First-principles data

According to r²SCAN+rVV10, a gain peak (mostly the N-C stretch of CH2 bonded to C and N) in the infrared difference spectrum (after less before, reacting groups only, field normal to the surface, 20 cm-1 line width) of the step Hf(NEtMe)4 → Hf(NEtMe)3* + NEtMe* on clean silicon (100) surface with p(2×2) dimer buckling (lateral cell size 1.2 nm²) (remark: the product may have lower forms) has a wave number (harmonic) of 1171 cm^-1.
According to r²SCAN+rVV10, the band of the O-H stretch of OH bonded to Si (2 modes per cell) at the reacting site before the step O-H* + Si(nPr)(OMe)3 → O-Si(nPr)(OMe)2* + MeOH on amorphous SiO2 slab bearing 4.1 OH per square nanometer of surface (lateral cell size 1.5 nm²) (remark: such values missed their lab check in r2SCAN+rVV10; one small patch, and a learned potential made the glass) has an intensity-weighted band centre (harmonic) of 3843 cm^-1, a Morse-estimated fundamental ν_01 of 3657 cm^-1 and an ω_harm (D in place of H) of 2799 cm^-1.